First-principles data

CoSn2 on diamond(001)
functional: r2SCAN with HSE06 band edges
remark: this method failed its lab check
electron barrier: 4.48 eV
hole barrier: 0.82 eV

interface between Pt₂Ga₃ and InGaP₂(001)
functional: DFT (r2SCAN)
interface energy: 0.86 J/m²

Fddd TiSi2(111) on Pm-3m KTaO3(110)
functional: r2SCAN+rVV10
remark: this method failed a lab check: work of separation
work of separation: 1.08 J/m²

cubic AlAs(110) on top of hexagonal InN(11-20)
functional: r2SCAN+rVV10
work of separation: 1.49 J/m²
shortest distance across: 1.85 Å
interface dipole: 0.62 eV

monoclinic PbTi₃O₇(100) on top of monoclinic Bi₂In₄S₉(001)
functional: r2SCAN+rVV10
work of separation: 0.89 J/m²
shortest distance across: 2.18 Å
interface dipole: -1.23 eV

hexagonal Nb₄AlC₃(0001) on top of orthorhombic GeSe(100)
functional: r2SCAN+rVV10
remark: this method failed a lab check: work of separation
work of separation: 2.27 J/m²

interface between PtGa₂ and AlAs(001)
functional: DFT (r2SCAN)
interface energy: 0.99 J/m²

Ta(110)/CoSi(001) (FeSi structure) stack
functional: r2SCAN+rVV10
spacing: 1.94 Å

a-Ca₂La₂O₅/GaN insulator-semiconductor interface
functional: dielectric-dependent PBE0
remark: a learned potential made the glass
computed insulator gap: 5.056 eV

orthorhombic IrSi(010) deposited on monoclinic ZrSe₃(001)
functional: r2SCAN+rVV10 with HSE06 band edges
remark: this method failed a lab check: a barrier's change between two metals on one substrate
electron barrier: 0.04 eV
hole barrier: 0.91 eV

ferroelectric orthorhombic HfO₂(210) on top of single-layer WSe₂
functional: r2SCAN+rVV10
remark: this method missed its lab check
electronic permittivity of the film along the normal: 4.71

InₓGa₁₋ₓP (x = 0.6875)–InAs heterointerface, pseudomorphic on InP(001)
functional: HSE06 + SOC
electron barrier from the first layer into the second: -0.552 eV
hole barrier from the first layer into the second: -0.459 eV
computed first layer's gap: 1.329 eV
computed second layer's gap: 0.319 eV

largely disordered CrZr deposited on a-Al₂O₃, interfacial oxygen 7 nm⁻²
functional: DFT (r2SCAN)
remark: a learned potential made the glass; this method failed its lab check
effective work function: 3.609 eV

bcc Cs(100) on top of TiO₂(112) [I4₁/amd]
functional: r2SCAN+rVV10
remark: this method failed a lab check: work of separation
work of separation: 1.00 J/m²

Ca₃Ru deposited on a-ZrO₂
functional: DFT (r2SCAN)
remark: a learned potential made the glass; this method failed a lab check: effective work function on HfO₂
effective work function: 3.497 eV

cubic LuRh₂(110) on top of orthorhombic GdAlO₃(100)
functional: r2SCAN+rVV10
shortest distance across: 2.18 Å
interface dipole: 0.71 eV

P-3m1 ZrSe2(0001) on Ama2 Sr2GeSe4(010)
functional: r2SCAN+rVV10 with HSE06 band edges
valence offset (film less substrate): -0.35 eV
conduction offset (film less substrate): -2.13 eV

tetragonal ZrO₂(100)/tetragonal AlInAs₂(100) [zincblende (110)] interface
functional: r2SCAN+rVV10 with HSE06 band edges
valence offset (film less substrate): -3.99 eV
conduction offset (film less substrate): 0.30 eV

AgMg(110)/NbB(010) (CrB structure) stack
functional: r2SCAN+rVV10
work of separation: 2.57 J/m²
work of adhesion (at most twice the metal's surface energy): 2.18 J/m²
contact angle: 0 degrees
spacing: 2.32 Å

cubic PbS(100)/tetragonal KN₃(001) interface
functional: r2SCAN+rVV10 with HSE06 band edges
valence offset (film less substrate): 2.54 eV

Pt(001)/La-ended La₂SiO₅(010) (X1 oxyorthosilicate structure) stack
functional: r2SCAN+rVV10 with HSE06 band edges
electron barrier: 3.43 eV

Fm-3m PbS(110) on P42/nmc HfO2(100)
functional: r2SCAN+rVV10 with HSE06 band edges
valence offset (film less substrate): 2.71 eV

interface between Dy and InAs(110)
functional: DFT (r2SCAN)
interface energy: -3.77 J/m²

interface between W and GaN(10-10)
functional: DFT (r2SCAN)
interface energy: 2.58 J/m²